formula	symmetry	functional	formation energy [eV per atom]
LuPtAs	F-43m	r2SCAN+D4	-1.0